Computed values

## CsHS in I4mm
PBE0 results
theoretical energy gap: 4.67 eV

## ScCoIr<sub>2</sub>B<sub>2</sub> in Cccm
DFT (PBEsol) results
remark: without LO-TO splitting
highest Γ-point phonon frequency: 823 cm-1

## Ag3TaSe2Te2 in Cmm2
DFT (PBEsol) results
transverse wave speed c<sub>T</sub> in a polycrystalline solid: 1.363 km/s
elastic-constant Debye temperature T<sub>D</sub>: 146.0 K

## BaAuGaGe<sub>2</sub> in I-4m2
PET-MAD-S 1.6 (machine-learned potential) results
average volume per atom: 22.6 Å3/atom

## RbMgH<sub>2</sub>F in P4/mmm, uniaxial [110] strain of +2.25%
r2SCAN+D4+SOC results
theoretical direct band gap: 4.367 eV

## LiBiH<sub>6</sub> in P312
DFT-LDA results
enthalpy of formation: 0.28 eV per atom

## Hg2Zn2S3Te in P3m1
r2SCAN meta-GGA results
lowest optical-branch frequency at the BZ center (negative for an imaginary mode): 16.34 cm-1

## Be<sub>2</sub>Zn<sub>3</sub>CdSe<sub>2</sub>Te<sub>4</sub> in C2, uniaxial ε_[100] = +2%, ε<sub>⊥</sub> = 0
r2SCAN meta-GGA results
total energy per atom referenced to zero strain: 2.521 meV/atom
uniaxial tensile stress (negative in compression): 1.565 GPa

## YSO in Cmce
DFT (PBEsol) results
theoretical energy gap: 1.01 eV

## Ca<sub>6</sub>Cu<sub>2</sub>AuBi<sub>3</sub> in Immm
r2SCAN meta-GGA results
mean nearest-neighbour (NN) distance of copper for a coordination number of 8: 3.268 Å

## B3N2P in Imm2, +1.2% biaxial strain in the (100) plane
SOGGA11 results
average volume per atom: 7.7 Å3/atom

## LiVTe<sub>2</sub> in P6<sub>3</sub>/mmc, biaxially strained by +2% in the (0001) plane
DFT (PBEsol) results
remark: without LO-TO splitting
highest Γ-point phonon frequency: 332 cm-1

## 1T-VSe<sub>2</sub> in P-3m1, sheared by +4.5% between the [1-100] and [11-20] axes
DFT-LDA results
remark: doubtful
lowest optical-branch frequency at the BZ center (negative for an imaginary mode): 150.7 cm-1

## Y<sub>2</sub>CN<sub>2</sub>O<sub>2</sub> in P-3m1, sheared by +6.75% between the [11-20] and [1-100] axes
optB88-vdW results
total energy per atom referenced to zero strain: 9.558 meV/atom
shear stress component: 3.209 GPa

## Rb<sub>2</sub>CaCl<sub>4</sub> in I4/mmm
DFT (PBEsol) results
bulk modulus B<sub>0</sub>: 20 GPa

## NaAlVO<sub>4</sub> in I-4
r2SCAN meta-GGA results
cell parameter a: 5.169 Å
lattice parameter c: 7.563 Å
density: 2.711 g/cm3
mean NN distance: 1.846 Å